Computed values

We ran ωB97M-V/SMD//B3LYP-D4 with no outer waters on [Cr(C6H4O2)(OH)(H2O)3](aq) (octahedral, quartet, ligand bound by 2 phenolic O; ligand, in any protonation state: catecholate) and found that its E_HOMO is -7.372 eV, its LUMO level (possibly a diffuse orbital) is 0.590 eV, its continuum solvation energy is -203.4 kJ mol⁻¹ and its μ is 15.17 D. When a Si atom (bonded to 4 Si at 2.38 to 2.48 Å; 1.4 Å from the defect's centre; 0.4 Å into the Si from the interface) at an O vacancy (charge 0; 1.0 Å into the amorphous SiO2 from the interface) in a stack of SiO2 on Si(111) is calculated with r²SCAN ΔSCF on HSE06 geometries (remark: atoms' shifts narrowly missed their lab check; one small model of the interface; the frozen core made Si's shifts 12% too large in test molecules), the Si 2p BE shift (zero at the mean line inside defect-free Si) is 0.31 eV. When the reaction Al(CH3)F* → AlF* + CH3* on Al-terminated Ni2Al3(10-11) is calculated with harmonic transition-state theory on optB88-vdW//rev-vdW-DF2 (remark: the same calculation in rev-vdW-DF2 missed its lab check on barriers; the barrier may be too low, as DFT didn't follow the whole path), the log10 k_fwd (s⁻¹) at 200 °C is 7.8, the log10 k_fwd (s⁻¹) at 300 °C is 8.7, the log10 k_fwd (s⁻¹) at 400 °C is 9.3 and the log10 of the site-normalized backward rate constant in s⁻¹ at unit coverages, 300 °C is 5.8. We ran r²SCAN-D4//ωB97X-D3(BJ) on the gas-phase addition Mo((CH3)3CN)2Cl2 + SiH4 → MoH(SiH3NC(CH3)3)((CH3)3CN)Cl2 (remark: not checked against measurements) and found that its enthalpy change of the reaction at 298 K is -13.0 kJ mol⁻¹. We ran RPBE//rev-vdW-DF2 on the reaction HCOOH* → HCO* + OH* on Ru(0001) precovered with 1.3 dmpd per nm² (1.59 nm² cell, dmpd: 2,4-dimethylpentadienyl) (remark: not checked against measurements; an adsorbed state may be short-lived) and found that its reaction energy with each species adsorbed separately is -0.17 eV. When a substitutional rhodium impurity at the silicon site in orthorhombic ZrSi2 (zirconium disilicide) (space group Cmcm) (the lowest of the inequivalent sites, rich limits set by the pure elements or spontaneous vacancies, ignoring other compounds) is calculated with PBEsol on r²SCAN geometries (remark: not checked against measurements), the defect formation energy of dissolved Rh, Zr-rich chemical potentials, bulk Rh reference is -1.39 eV and the defect formation energy of dissolved Rh, Si-rich chemical potentials, bulk Rh reference is -0.25 eV. When the reaction O-H* + SiI4 → O-SiI3* + HI (first ligand exchange) on hydroxylated monoclinic HfO2(-111), with 2.3 terminal OH and 2.3 bridging OH per nm² (1.31 nm² cell) is calculated with r²SCAN+rVV10 (remark: not checked against measurements; the reference surface relaxed to a lower form; the surface rearranged as it relaxed), the overall reaction energy ΔE (isolated reactants → isolated products) is -1.25 eV, the net energy change for adsorption plus surface reaction, starting from separated reactants and excluding product desorption is -1.76 eV and the gaseous product desorption energy is 0.51 eV. When a gain peak (mostly the bend of CH bonded to two C, Ir and Ru) in the infrared difference spectrum (after less before, reacting groups only, field normal to the surface, 20 cm-1 line width) of the step Ru(EtCp)2 → C14H17Ru* + H* (Ru(EtCp)2 dissociates at a C-H bond of an ethyl's CH3) on bare iridium (111) substrate (1.0 nm² cell) is calculated with r²SCAN+rVV10 (remark: not checked against measurements; the product may have lower forms), the IR band strength gained per cell, quoted for a single line with the same peak height is 1.1 km/mol. We ran optB86b-vdW on a parallel bilayer of MgBr2 on GaSe in AbbA BcA stacking (sites lettered from the bottom, anions in capitals, strained to a common lattice) (remark: not checked against measurements) and found that its change in electrostatic potential from the bottom vacuum to the top vacuum is 110.3 mV, its interlayer shear mode frequency in the rigid-layer approximation is 13.6 1/cm and its layer-breathing mode (LBM) frequency for rigid layers is 28.4 1/cm. We ran r²SCAN+rVV10 with HSE06 band edges on Er on As's site in monoclinic As2Se3 (space group P21/c) (on the 4e site with 3 Se neighbours at a mean 2.42 Å) (remark: a lower state may be missing; a further charge may be stable) and found that its highest stable charge q is 2 e and its lowest value of q among the stable charge states is 0.00 e. When the reaction N2H4(g) → NH2* + NH2* (dissociative adsorption; NH2 goes to the Ga atom and NH2 to the N atom) at two bonded surface atoms (bare Ga and bare N) on GaN(10-10) clean surface (1.32 nm² cell) is calculated with transition-state theory on HSE06-D3(BJ)//r²SCAN+rVV10 (remark: r2SCAN+rVV10 missed its lab check on barriers; its electronic state is in doubt), the decadic logarithm of the rate per available site in 1/s, from the gas phase over the barrier, at 1 Torr and 700 °C is -3.1, the decadic logarithm of the rate per available site in 1/s, from the gas phase over the barrier, at 1 Torr and 900 °C is -1.8, the decadic logarithm of the rate per available site in 1/s, from the gas phase over the barrier, at 1 Torr and 1100 °C is -0.9, the log10 of the rate constant in s⁻¹ from the adsorbed state at 700 °C is -1.3, the log10 of the rate constant in s⁻¹ from the adsorbed state at 900 °C is 1.7 and the log10 of the rate constant in s⁻¹ from the adsorbed state at 1100 °C is 3.8. When a Si dangling bond (backed by two Si and one Ge, a centre of the Pb family) near the interface of SiO2 on Si0.5Ge0.5(001) pseudomorphic to Si (0.9 Å into the Si0.5Ge0.5 from interface 1, total charge 0, reaction: Si• + H2O → Si-OH + H) is calculated with DFT-r2SCAN (remark: one path at one site in one model; the bonds that change differ from those named; the released atom ends up bonded, not free; may include a change elsewhere in the stack; the reactants have a lower arrangement; only H's modes are counted; not checked against measurements), the change in forward barrier height due to zero-point energy, for hydrogen is -0.189 eV, the forward-barrier shift from zero-point motion with deuterium is -0.134 eV, the zero-point contribution to the barrier of the back reaction with hydrogen is -0.091 eV, the zero-point energy correction to the reverse barrier for deuterium is -0.065 eV, the ZPE correction to ΔE_rxn with ordinary hydrogen (protium) is -0.098 eV and the reaction ZPE change, products minus reactants, with D is -0.069 eV. We ran DFT-HSE06 on B on Si's site next to C on Si's site in β-Si3N4 (space group P63/m) (net spin 2 μB at charge +1 and 1 μB at charge 0, in a metastable form at charge 0) and found that its ΔQ (+1/0) is 1.41 amu^½ Å and its max. atomic displacement, +1/0 is 0.22 Å. When the etch step (*O)3SiF + HF(g) + HF(g) → (*O)2SiF2 + *OH + HF(g) (HF breaking the Si-O back bond, with a second HF as the proton's relay; once the site has reacted with 1 HF) on α-quartz SiO2(0001), fully dehydroxylated, Si–O–Si bridged (1.44 nm² cell) is calculated with HSE06-D3(BJ)//r²SCAN+rVV10 (remark: not checked against measurements; a better way to the gas may need less), the desorption energy of the gas-phase product is 0.30 eV. We ran DFT-r2SCAN on an O atom (bonded to 4 In; 3.99 Å from the defect) at an O vacancy holding two H (charge +2; as one H on metal and a hydroxyl; the missing O was bonded to 2 In and 1 Ga; nearest metals Ga at 1.7 Å, In at 2.3 Å, In at 2.9 Å, In at 3.3 Å and Zn at 3.4 Å) in amorphous 3:1:1 indium-gallium-zinc oxide (remark: not checked against measurements; a learned potential made the glass; includes a lasting rearrangement of the glass; without the cell's charged background, about 0.2 eV higher per unit of positive charge; with the core hole its sign may differ) and found that its initial-state O 1s core-level shift (CLS) from the mean O binding energy in the defect-free film is 0.56 eV and its ΔE_B(O 1s, initial state) with respect to the same site in the defect-free cell is 0.15 eV. When loss of one H atom from adsorbed CH2CCH2 to the surface, forming CH2CCH* and H*, on Al-terminated NiAl(100) is calculated with r²SCAN+rVV10//rev-vdW-DF2 (remark: not checked against measurements), the reaction energy with each species adsorbed separately is -0.18 eV. When a substitutional carbon impurity at the selenium site in cubic ordered Mg0.25Zn0.75Se (space group P-43m) (an ordered alloy) is calculated with DFT-HSE06, the nearest-neighbor C-Se distance (charge state +3) is 1.94 Å, the off-center distance of the C dopant, charge state +3 is 2.60 Å, the nearest-neighbor C-Se distance (charge state +1) is 1.96 Å, the off-center distance of the C dopant, charge state +1 is 1.28 Å, the nearest-neighbor C-Zn distance (charge state 0) is 2.05 Å and the off-center distance of the C dopant, charge state 0 is 0.14 Å. We ran DFT-HSE06 on an O vacancy with added N near the Al2O3/Al0.25Ga0.75N(0001) interface (0.8 Å into the amorphous Al2O3 from interface 1, the Ga face, (0001), of Al0.25Ga0.75N against Al2O3) (remark: one site in one model; a nearby site is lower; a lower state of another sort isn't counted; a lower structure may be missing; not checked against measurements) and found that its passivation reaction energy E_r (products minus reactants) using N2 molecules as the reference, with the Fermi level halfway between the Al0.25Ga0.75N band edges is 0.86 eV and its reaction energy of passivation by NH3 with 3/2 H2 released (negative if exothermic), E_F at mid-gap of Al0.25Ga0.75N is 1.97 eV. When F on O's site next to N on O's site in HfSiO4 (space group I41/amd) (charge +1, spin 1/2, about Cs symmetry, nucleus: F with 1 Si at 1.66 Å and 2 Hf at 2.31 to 2.61 Å, part of the defect, 2.58 Å from the atom with the most spin) is calculated with DFT-HSE06 (remark: in a test radical the isotropic part was over 25% off the all-electron value), the isotropic ¹⁹F hyperfine coupling constant is -14.7 MHz and the axial component b of the fluorine-19 hyperfine interaction (A∥ = a_iso + 2b) is 2.12 MHz. When gaseous MoF5(NiPr2)⁻ (doublet, anion of: (diisopropylamido)pentafluoromolybdenum) is calculated with ωB97X-D3(BJ), the zero-point vibrational energy is 5.651 eV. When the sulfur–vacancy pair moving on the oxygen sublattice in theta-aluminum oxide (path: the lowest for long-range travel along one line, charge +2) is calculated with DFT-HSE06 (remark: not checked against measurements), the migration barrier E_m is 2.25 eV. When a pair made of a substitutional nitrogen impurity at the oxygen site and a substitutional lanthanum impurity at the zirconium site in monoclinic zirconium dioxide (charge +3, spin 1/2, on the O site with 3 Zr at a mean 2.09 Å, about C1 symmetry, nucleus: La with 6 O at 2.21 to 2.43 Å and 1 N at 3.00 Å, part of the defect, 3.0 Å from the atom with the most spin) is calculated with PBEsol on HSE06 geometries, the net spin within the atom's Voronoi cell is 0.000 electrons. When the dissociative step Si2H6* → 2 SiH3* on the Si-terminated TaSi2(10-12) slab precovered to 9.2 Cl nm⁻² (1.53 nm² cell) is calculated with harmonic transition-state theory on rev-vdW-DF2 (remark: this method missed its lab check on clean surfaces' barriers; the surface itself rearranges; the layer rearranges into a lower form than its reference; it may split as it lands; the layer has a lower arrangement that the search missed; counts from the reactant's rearranged layer; the top may be too high, as its layer is in a higher form than the reactant's; may include a further rebuilding of the surface; the layer is metastable; only an estimate, as no saddle converged), the log10 k_fwd (s⁻¹) at 200 °C is -19.7, the log10 k_fwd (s⁻¹) at 300 °C is -14.7 and the log10 k_fwd (s⁻¹) at 400 °C is -11.2. When the nitrogen–vacancy pair moving on the oxygen sublattice in zircon-type ZrSiO4 (path: the lowest for long-range travel, charge -1) is calculated with DFT-HSE06 (remark: not checked against measurements), the migration barrier E_m is 3.88 eV. We ran r²SCAN (VASP) on S on Ag's site at the coherent twin boundary on (111) in Ag (space group Fm-3m) and found that its relaxation volume far from the fault is -3.8 Å³. When H interstitial in amorphous In-Sn-Zn-O (In:Sn:Zn = 1:1:1) is calculated with HISS (remark: a learned potential made the glass; not checked against measurements; in r2SCAN it would probably ionise first at some sites; a larger cell would probably lower r2SCAN's barrier at some sites), the SD over sites of the lowest one-hop barrier, H moving among the metal atoms, q = -1 is 0.59 eV. When NbN (space group Fm-3m) (in tension along [221], other stresses relaxed) is calculated with DFT-r2SCAN (remark: not checked against measurements; in r2SCAN the structure is unstable, or nearly so, even before it's strained; the functionals may not fail in the same way; earlier instabilities weren't tested), the engineering strain corresponding to the ideal tensile strength is 7.5 %. When a single Rh adatom on monolayer WS2 is calculated with r²SCAN+rVV10, the shortest adatom–S bond length at the global-minimum site is 2.25 Å, the adsorption height at the most stable site, measured from the clean surface's topmost atom is 1.22 Å, the net Bader charge at the lowest-energy adsorption site is 0.25 e and the abs(m_s) of the adatom from Hirshfeld partitioning, lowest-energy adsorption site is 0.71 μ_B. When a missing boron atom in c-boron nitride (net spin 3 μB at charge 0 and 2 μB at charge -1) is calculated with HISS (remark: this method missed its lab check), the (0/1−) defect level above the top of the valence band is 2.65 eV and the (0/1−) defect level below the bottom of the conduction band is 4.01 eV. When 2H-WSe2 (P63/mmc) doped on the W site to Re/(Re + W) = 12.5% (2.0×10²¹ cm⁻³) (bulk layered crystal, periodic array of neutral dopants, at the undoped r2SCAN+rVV10 lattice, site symmetry mm2, no spin-orbit coupling) is calculated with LAK on r²SCAN+rVV10 geometries (remark: not checked against measurements; another form is close in energy, and other methods may prefer it; its carriers are neither clearly free nor bound; the conduction band edge is ill-defined), the energy shift of the lowest minority-spin split CBM level relative to the undoped host is -0.389 eV, the spectral weight of the lowest level of the split conduction band edge (minority spin) is 44 %, the energy of the second-lowest minority-spin CBM-derived level relative to the undoped CBM is 0.029 eV, the minority-spin spectral weight carried by the second-lowest level arising from the splitting of the conduction band minimum (CBM) is 16 %, the doping-induced energy shift of the 3rd-lowest sublevel of the split conduction band edge, minority spin is 0.330 eV and the minority-spin spectral weight of the third-lowest level of the split bottom of the conduction band is 33 %. We ran rev-vdW-DF2 on the band of the bend of NH bonded to two Mo and N (the higher in wavenumber of 2 such; one mode per cell) at the reacting site after the step N2H4 → NHNH2* + H* (N2H4 dissociates at a bond to H) on bare molybdenum (110) substrate (1.1 nm² cell) (remark: such values missed their lab check in r2SCAN+rVV10; the product may have lower forms) and found that its harmonic vibrational wavenumber ν̃ is 1294 1/cm. When a V_O+NH defect near the interface of a-HfO2 on single-layer WS2 (1.1 Å into the amorphous HfO2 from interface 1) is calculated with HSE06+D3(BJ) (remark: one site in one model; the defect moves or rebonds away from this site; a lower structure may be missing; not checked against measurements), the passivation reaction energy (negative if exothermic) exchanging atoms with N2 molecules and H2 molecules (Fermi level at mid-gap of monolayer WS2) is 0.72 eV and the passivation reaction energy (negative if exothermic) from NH3, releasing H2 (Fermi level at mid-gap of monolayer WS2) is 1.83 eV.